Computed values

At the DFT (r2SCAN) level, Ni3SrGe2 (C2/m) shows a nearest neighbours (Ni–Ge) of 2.31 Å and a nearest neighbours (Sr–Ge) of 3.19 Å.

At the r2SCAN+rVV10 level, YbRbCl3 (P63/mmc) shows a nearest neighbours (Yb–Cl) of 2.70 Å and a nearest neighbours (Rb–Cl) of 3.60 Å.

At the DFT (r2SCAN) level, ScMg3S4 (I4/mmm) shows a nearest neighbours (Mg–S) of 2.58 Å and a nearest neighbours (Sc–S) of 2.60 Å.

At the DFT (r2SCAN) level, MgPbAg2F6 (P21/c) shows a nearest neighbours (Mg–F) of 1.98 Å, a nearest neighbours (Ag–F) of 2.39 Å and a nearest neighbours (Pb–F) of 2.42 Å.

At the r2SCAN+rVV10 level, cobalt monoselenide (Pmmn) shows a nearest neighbours (Co–Se) of 2.34 Å.

At the r2SCAN+rVV10 level, HgPbTl2O2 (P21/m) shows a nearest neighbours (Tl–O) of 2.30 Å, a nearest neighbours (Pb–O) of 2.32 Å and a nearest neighbours (Tl–Hg) of 3.26 Å.

At the r2SCAN+U+rVV10 level, CrTl2RbBr6 (R-3) shows a nearest neighbours (Cr–Br) of 2.52 Å, a nearest neighbours (Rb–Br) of 3.30 Å and a nearest neighbours (Tl–Br) of 3.30 Å.

At the r2SCAN+rVV10 level, HgTlBr2F (P21/m) shows a nearest neighbours (Hg–F) of 2.29 Å, a nearest neighbours (Tl–F) of 2.61 Å and a nearest neighbours (Hg–Br) of 2.69 Å.

At the r2SCAN+rVV10 level, Cu3P2S8 (P-3m1) shows a nearest neighbours (P–S) of 1.97 Å and a nearest neighbours (Cu–S) of 2.36 Å.

According to DFT (r2SCAN), InPd6Mn (I4mm) has a nearest neighbours (Mn–Pd) of 2.74 Å, a nearest neighbours (Pd–Pd) of 2.75 Å and a nearest neighbours (Pd–In) of 2.81 Å.

At the DFT (r2SCAN) level, V6CN2 (P42/mnm) shows a nearest neighbours (V–N) of 1.96 Å and a nearest neighbours (V–C) of 1.97 Å.

According to DFT (r2SCAN), GaZn6Mg (Pmm2) has a nearest neighbours (Zn–Zn) of 2.53 Å, a nearest neighbours (Zn–Ga) of 2.78 Å and a nearest neighbours (Mg–Zn) of 2.80 Å.

According to r2SCAN+rVV10, AuGa4Te7 (Pmn21) has a nearest neighbours (Ga–Te) of 2.61 Å and a nearest neighbours (Au–Te) of 2.64 Å.

At the DFT (r2SCAN) level, WTa (P-1) shows a nearest neighbours (W–W) of 2.72 Å and a nearest neighbours (Ta–W) of 2.74 Å.

According to DFT (r2SCAN), ZnYAsO (R-3m) has a nearest neighbours (Y–O) of 2.22 Å and a nearest neighbours (Zn–As) of 2.43 Å.

According to r2SCAN+rVV10, Tl7SbSe6 (R3) has a nearest neighbours (Sb–Se) of 2.61 Å and a nearest neighbours (Tl–Se) of 2.62 Å.